DFT results

Formula  Symmetry  Method  Reflectance (450 nm) [%]  Reflectance (550 nm) [%]  Reflectance (633 nm) [%]  Reflectance (650 nm) [%]
ScO  Pmmn, no. 59  DFT-r2SCAN  15  20  33  36